We ran PBEsol with independent particles and HSE06's gap on Ba2SrUO6 (R-3) (gap: HSE06, wavelength: 589, thickness: 500) and found that its independent-particle electronic dielectric constant is 4.02.

When CuSnSbSe3 (Pmn21) is calculated with an independent-particle absorption spectrum (r2SCAN, shifted to HSE06's gap), the independent-particle electronic dielectric constant is 9.76, the IPA birefringence Δn(0) in the static limit is 0.029, the index of refraction n(λ → ∞) at the independent-particle level is 3.12, the spread of the absorption onset energy E_onset between polarisations is 0.24 eV and the calculated optical absorption edge minus bandgap is 0.50 eV.